First-principles data

[DFT (PBE)] Al4AsPSb2 (Pm) (remark: doubtful: it includes the strain energy of another functional's geometry): energy of mixing ΔE_mix (reference states: Al2AsSb and Al2PSb, both in space group R3m) = 1.567 meV atom⁻¹